Within DD-PBE0 on HSE06 geometries, the F_{i}–Cd_{Ga} complex in GaN (charge -1, spin 1/2, about C1 symmetry, nucleus: Ga with 4 N at 1.94 to 1.96 Å, 1.96 Å from the atom with the most spin) is found to have a quadrupole coupling eQVzz/h of ⁶⁹Ga of 16.1 MHz and a net spin on the atom (in its Voronoi cell) of -0.006 electrons.